Within DFT (r2SCAN), Na2W3O9 (space group P-3m1) is found to have a G-modulus of 125 GPa and an elastic modulus of 319 GPa.
Al-site Ge in AlCdSSb (space group R3m, No. 160) was studied in a hydrogen-like model (on r²SCAN+rVV10's band mass) (remark: a hydrogen-like estimate), where its deepest defect energy level above the VBM or below the CBM, whichever is closer (DFT-HSE06) equals 0.02 eV and its EC − ED for Ge (HSE06) equals 0.02 eV.
tetragonal Si2W(1 1 0) (space group I4/mmm, No. 139) was studied in the study of adsorption in HSE06+D4 (starting from r²SCAN's structures), where its adsorption energy of oxygen from HSE06 with the D4 dispersion correction equals -0.81 eV, its adsorption energy of nitrogen from HSE06 with the D4 dispersion correction equals -1.39 eV and its E_ads(N) − E_ads(O) (HSE06+D4) equals -0.58 eV.
Within DFT (r2SCAN), As2Ca2Zn (space group Ibam, No. 72) is found to have a volume per atom of 24 Å^3/atom.